Fe₃GaSi₂ (P6/mmm), (10-10) surface plane by RPBE -> adsorption energy of O by RPBE -0.214 eV
Mg4Hg3In (Pmmm), (010) surface, slab: large by the study of adsorption in BEEF-vdW (on RPBE's structures) -> spread of the adsorption energy of Cl over BEEF-vdW's ensemble 0.27 eV, spread of the adsorption energy of OH over BEEF-vdW's ensemble 0.37 eV, spread of the adsorption energy of Cl less that of OH over BEEF-vdW's ensemble 0.14 eV
Sc₄SeS₅ (C2/m) by DD-RSH-CAM with spin-orbit coupling -> theoretical band gap 1.2 eV
epsilon-VO(PO4) (Cc) by hybrid DFT (HSE06) -> theoretical least direct gap 3.34 eV